Simulation summary

surface reaction RhCl(CO)(ads) → RhCl(ads) + CO(ads) on Rh(211) at an initial CO coverage of 5.6 nm⁻², 1.07 nm² cell
functional: optB88-vdW//rev-vdW-DF2
remark: this method puts whole depositions too far uphill; an adsorbed state may be short-lived
ΔE_rxn (species adsorbed separately): -0.03 eV